{"compound": "H dopant at the coincident-lattice interphase boundary between Rh(111) and body-centred cubic Ta(110)", "system": "Γ = 1/0.75 atoms/nm², 6:5 interface supercell, twisted by 19.5°, Ta lattice strained -0.4% and -2.4%", "method": "DFT-PBEsol", "remark": "not checked against measurements; an idealized interface, with no sites tried inside the Ta", "E_seg,min (from a bulk Rh interstitial site, negative if bound) [eV]": -0.12}
{"compound": "O at the Rh/TiN coincidence phase boundary with (111) planes facing each other and Ti-terminated TiN", "system": "one impurity atom per 1.00 nm², near-coincidence match of 16:13 surface cells, in-plane rotation 13.9°, misfit accommodated by straining TiN -0.4% and -0.4%", "method": "DFT-PBEsol", "remark": "not checked against measurements; an idealized interface, with no sites tried inside the TiN", "E_seg,min (from a bulk Rh interstitial site, negative if bound) [eV]": -2.91}
{"compound": "N at the coincidence-site interface formed by joining Rh(111) to Ti(0001)", "system": "Γ = 1/1.00 atoms/nm², 16:13 interface supercell, twisted by 13.9°, Ti lattice strained 1.6% and 1.6%", "method": "DFT (r2SCAN)", "remark": "not checked against measurements; an idealized interface, with no sites tried inside the Ti; a lower, rearranged form isn't counted", "E_seg,min (from a bulk Rh interstitial site, negative if bound) [eV]": -3.76}
{"compound": "N at the fcc Rh Σ5 (310)[001] symmetric tilt GB", "system": "0.91 nm² per solute atom", "method": "DFT (r2SCAN)", "remark": "this method missed its lab check", "E_seg,min (from a bulk Rh interstitial site, negative if bound) [eV]": -1.34}